Mg₂LaSc₃Zr₂O₂ (Fmmm) was studied in GGA-PBEsol (remark: doubtful: the cell and its end members may not have kept one structure), where its energy of mixing ΔE_mix (reference states: MgSc₂ZrO and MgLa₂ZrO, both in space group P4/mmm) equals 27.92 meV atom⁻¹.